We ran r2SCAN meta-GGA on Dy4Ir7Ge6 (space group Im-3m) and found that its real part ε1 of the complex permittivity for 633 nm light is 22 and its imaginary permittivity ε″ at 633 nm is 16. We ran r2SCAN meta-GGA on FeRuRhSi (space group F-43m) and found that its real part ε1 of the complex permittivity for 633 nm light is 18 and its imaginary permittivity ε″ at 633 nm is 23. When Ti3Ni2Rh (space group P2/m) is calculated with r2SCAN meta-GGA, the real part ε1 of the complex permittivity for 633 nm light is 1.5 and the imaginary permittivity ε″ at 633 nm is 18. When ScPd6Bi (space group P4/mmm) is calculated with r2SCAN meta-GGA, the real part ε1 of the complex permittivity for 633 nm light is 4.5 and the imaginary permittivity ε″ at 633 nm is 28. When Ca5Pd2In (space group I4/mcm) is calculated with r2SCAN meta-GGA, the real part ε1 of the complex permittivity for 633 nm light is -8.8 and the imaginary permittivity ε″ at 633 nm is 12. When Pd5AuIn3 (space group P63/mcm) is calculated with r2SCAN meta-GGA, the real part ε1 of the complex permittivity for 633 nm light is -7.4 and the imaginary permittivity ε″ at 633 nm is 10. When MgRuGe (space group I4mm) is calculated with r2SCAN meta-GGA, the real part ε1 of the complex permittivity for 633 nm light is 13 and the imaginary permittivity ε″ at 633 nm is 19. When Nb2W3Mo6 (space group C2/m) is calculated with r2SCAN meta-GGA, the real part ε1 of the complex permittivity for 633 nm light is -3.3 and the imaginary permittivity ε″ at 633 nm is 29. We ran r2SCAN meta-GGA on ScNiPdAu (space group I-4m2) and found that its real part ε1 of the complex permittivity for 633 nm light is 0.39 and its imaginary permittivity ε″ at 633 nm is 23. We ran r2SCAN meta-GGA on HoRh2B2C (space group I4/mmm) and found that its real part ε1 of the complex permittivity for 633 nm light is 2.6 and its imaginary permittivity ε″ at 633 nm is 18. When LaAu2Al4Ge (space group P4/nmm) is calculated with r2SCAN meta-GGA, the real part ε1 of the complex permittivity for 633 nm light is 5.9 and the imaginary permittivity ε″ at 633 nm is 17. We ran r2SCAN meta-GGA on Y2MgRh4P3 (space group P-4m2) and found that its real part ε1 of the complex permittivity for 633 nm light is 2.5 and its imaginary permittivity ε″ at 633 nm is 14. We ran r2SCAN meta-GGA on Y4C2SbS (space group P-6m2) and found that its real part ε1 of the complex permittivity for 633 nm light is 4.5 and its imaginary permittivity ε″ at 633 nm is 8.5. We ran r2SCAN meta-GGA on La3Al4Si2 (space group C2/m) and found that its real part ε1 of the complex permittivity for 633 nm light is -1.6 and its imaginary permittivity ε″ at 633 nm is 16. When ZrNiRuIn (space group F-43m) is calculated with r2SCAN meta-GGA, the real part ε1 of the complex permittivity for 633 nm light is 9.1 and the imaginary permittivity ε″ at 633 nm is 18. When SrZn6Al4 (space group P-6m2) is calculated with r2SCAN meta-GGA, the real part ε1 of the complex permittivity for 633 nm light is -27 and the imaginary permittivity ε″ at 633 nm is 33. We ran r2SCAN meta-GGA on Sc2IrAg (space group Fm-3m) and found that its real part ε1 of the complex permittivity for 633 nm light is -3.2 and its imaginary permittivity ε″ at 633 nm is 13. We ran r2SCAN meta-GGA on YSc2InC (space group P4/mmm) and found that its real part ε1 of the complex permittivity for 633 nm light is 15 and its imaginary permittivity ε″ at 633 nm is 15. We ran r²SCAN+rVV10 on Bi3Se2S2 (space group C2/m) and found that its real part ε1 of the complex permittivity for 633 nm light is 15 and its imaginary permittivity ε″ at 633 nm is 7.2. We ran r2SCAN meta-GGA on Sc3AlN (space group Cmmm) and found that its real part ε1 of the complex permittivity for 633 nm light is 6.3 and its imaginary permittivity ε″ at 633 nm is 17. We ran r2SCAN meta-GGA on La2Au5Si3 (space group Ibam) and found that its real part ε1 of the complex permittivity for 633 nm light is -0.47 and its imaginary permittivity ε″ at 633 nm is 15. We ran r2SCAN meta-GGA on Ag2GaAl3 (space group P63/mmc) and found that its real part ε1 of the complex permittivity for 633 nm light is -36 and its imaginary permittivity ε″ at 633 nm is 32. When CaIrGa3Al (space group Pmma) is calculated with r2SCAN meta-GGA, the real part ε1 of the complex permittivity for 633 nm light is 15 and the imaginary permittivity ε″ at 633 nm is 28. When Zr2IrZn16 (space group R3m) is calculated with r2SCAN meta-GGA, the real part ε1 of the complex permittivity for 633 nm light is 0.42 and the imaginary permittivity ε″ at 633 nm is 21. We ran r2SCAN meta-GGA on Mg2Au (space group P-62m) and found that its real part ε1 of the complex permittivity for 633 nm light is -22 and its imaginary permittivity ε″ at 633 nm is 17. When PrCu4Al8 (space group I4/mmm) is calculated with r2SCAN meta-GGA, the real part ε1 of the complex permittivity for 633 nm light is -2.7 and the imaginary permittivity ε″ at 633 nm is 32. When La5Pd2Au5 (space group C2/m) is calculated with r2SCAN meta-GGA, the real part ε1 of the complex permittivity for 633 nm light is -6.0 and the imaginary permittivity ε″ at 633 nm is 11. When SrAg2As2 (space group P4/nmm) is calculated with r2SCAN meta-GGA, the real part ε1 of the complex permittivity for 633 nm light is 6.1 and the imaginary permittivity ε″ at 633 nm is 4.5. When V2IrB2 (space group Pnnm) is calculated with r2SCAN meta-GGA, the real part ε1 of the complex permittivity for 633 nm light is -0.81 and the imaginary permittivity ε″ at 633 nm is 23. When La3Ga8Al3 (space group Immm) is calculated with r2SCAN meta-GGA, the real part ε1 of the complex permittivity for 633 nm light is -9.2 and the imaginary permittivity ε″ at 633 nm is 28. When LaNiGe2 (space group Cmcm) is calculated with r2SCAN meta-GGA, the real part ε1 of the complex permittivity for 633 nm light is 2.7 and the imaginary permittivity ε″ at 633 nm is 16. We ran r2SCAN meta-GGA on Sr3Pd4Al7 (space group C2/m) and found that its real part ε1 of the complex permittivity for 633 nm light is -5.5 and its imaginary permittivity ε″ at 633 nm is 11.